Calculated properties

Calculations on Y$_{15}$VO$_{16}$(O$_2$)$_8$ [Cm, monoclinic] with DFT (r2SCAN) (remark: the magnetic order is undecided) yield a total magnetic moment per atom of 0.04 Bohr magnetons per atom.